{"compound": "HfCl4 on clean Si(100)-p(2×2) with buckled dimers", "system": "not dissociated, surface concentration 0.85E14 cm-2", "method": "RPA@PBEsol//r²SCAN+rVV10", "remark": "not checked against measurements; at best metastable, as a reacted form is lower in r2SCAN+rVV10", "adsorption energy, negative when adsorption is favourable [eV]": -1.43}
{"compound": "Nb vacancy on Si-terminated C40 NbSi2(10-11)", "system": "without surface reconstruction", "method": "DFT (PBEsol)", "remark": "not checked against measurements; its lowest form is Si vacancy plus Nb vacancy plus Si adatom; may depend on the cell's size; may not be converged with the cell's size; uses lower magnetic states in which it wasn't relaxed; another, rearranged cut of this plane is lower; this ideal face wouldn't be stable in equilibrium", "effective formation energy with chemical potentials set by the stoichiometric bulk crystal at 300 °C [eV]": 0.21}
{"compound": "thermal ALD recipe for NiSi2 on silicon-terminated NiSi2(111) with NiCl2·TMEDA dosed before SiH3Cl", "system": "doses: 10 Pa for 2 s then 100 Pa for 10 s, with 5 s purges, tmeda: tetramethylethylenediamine", "method": "a mean-field microkinetic model on rev-vdW-DF2 (worse than guessing on published processes)", "remark": "this model missed its lab check; growth from the precursor alone may be false; the model has no sink for the precursor's carbon, so any that stays limits growth; some by-products' volatility is assumed; saturation is unsure, as dense layers rebuild the surface; self-limited growth, off the film's composition; the amount may depend on the film's assumed reach", "net Ni atom uptake per ALD cycle at 200 °C [atoms/nm²]": 2.5, "net Si atom uptake per ALD cycle at 200 °C [atoms/nm²]": 2.1}
{"compound": "wurtzite BeO", "space_group": "P63mc", "system": "H on O's site, charge -1, H relaxed off the site, like an interstitial beside a vacancy", "method": "hybrid DFT (HSE06)", "on-site IFC of H (softest axis) [eV/Å²]": 7.9, "intermediate principal value of the onsite force-constant tensor Φii of the hydrogen atom [eV/Å²]": 10.3, "largest eigenvalue of the on-site force-constant matrix of H [eV/Å²]": 20.7}
{"compound": "reaction Ru(cymene)(chd)* + O* → Ru(cyclo[C(C(CH3)2)CHCHC(CH3)CHCH])(chd)* + OH* on Ru(10-11)", "system": "chd: 1,3-cyclohexadiene, cymene: p-cymene", "method": "r²SCAN+rVV10//rev-vdW-DF2", "remark": "the same calculation in rev-vdW-DF2 missed its lab check", "activation barrier from reactants adsorbed at infinite separation [eV]": 1.41}
{"compound": "O2CH⁻ formation from Co(O2CH)2 by gas-phase DEA with loss of neutral Co(O2CH)", "method": "PBE0-D3(BJ)//ωB97X-D3(BJ)", "remark": "not checked against measurements", "thermochemical onset at 0 K [eV]": 1.40}
{"compound": "ordered Hf0.5Zr0.5O2", "space_group": "P-1", "system": "P dopant on an O site, ordered alloy, host site 2i (neighbors: 1 × Hf, 2 × Zr, 1 × O, ⟨d⟩ = 2.20 Å)", "method": "r²SCAN with HSE06 band edges", "remark": "an unsure finite-size correction; the host's gap may be too narrow; this method missed its lab check", "(+5/+3) level relative to the valence band maximum [eV]": 2.45, "(+5/+3) level's depth below the conduction band minimum [eV]": 2.93}
{"compound": "amorphous MgSiO3 network", "system": "reaction Si-O + HF → Si-F + H-O of one molecule with one Si-O bond, at a 1.61 Å scissile bond chosen as representative, where the attacked silicon has 4 O ligands and the leaving oxygen binds 2 Si and 1 Mg at 126° and 130° to the bond", "method": "rev-vdW-DF2 on r²SCAN+rVV10 geometries", "remark": "barely checked against measurements; a learned potential made the glass; other bonds change too; probably about 0.2 eV too low, to judge by coupled cluster on molecules; the search is unsure in glasses with a metal; includes the molecule's move from another atom, where it may react more easily; the attacked bond doesn't fully break; a higher saddle may lie on the way", "ETS − E(lowest state of the molecule beside the bond) [eV]": 1.38}